Calculated properties

Ce-substituted Pca2₁ HfO2, 6.25% of cation sites, (001) film, +1% biaxial strain, Hf30Ce2O64 SQS cell, homogeneous polarization switching via Pbcm with O crossing the cation planes by r2SCAN+rVV10 (remark: not checked against measurements) → energy barrier to polarisation reversal, ΔE_b 167.7 meV per formula unit, energy of the switched state relative to the initial state, with the dopant sites unchanged -0.1 meV per formula unit, spontaneous polarization P_s (half the switched charge along c) 70.3 μC cm⁻²
Hf0.5Zr0.5O2 in space group Pca2₁ (No. 29), film orientation (101), +1% biaxial strain, single quasi-random Hf16Zr16O64 supercell, lowest unconstrained path located for switching 32 formula units by r2SCAN+rVV10 (remark: not checked against measurements; its saddle is one of uniform reversal) → energy barrier to polarisation reversal, ΔE_b 55.1 meV per formula unit
polar orthorhombic (Pca21) ZrO2 with N on 3.12% of the anion sites and compensating vacancies on 1.56% of the O sites, (001) film at +2% biaxial strain, Zr32O61N2 cell, uniform polarization reversal with the polar and spacer layers swapping roles by DFT-PBEsol (remark: not checked against measurements) → energy barrier to polarisation reversal, ΔE_b 28.2 meV per formula unit, energy of the switched state relative to the initial state, with the dopant sites unchanged 25.8 meV per formula unit, spontaneous polarization P_s (half the switched charge along c) 43.9 μC cm⁻²
polar orthorhombic (Pca21) Hf0.5Zr0.5O2 with Ta on 12.5% of the cation sites and N on 6.25% of the anion sites, stress-free, one quasi-random Hf14Zr14Ta4O60N4 cell, uniform polarization reversal with the polar and spacer layers swapping roles by r2SCAN+rVV10 (remark: not checked against measurements; another path to the same state is lower) → energy barrier to polarisation reversal, ΔE_b 96.8 meV per formula unit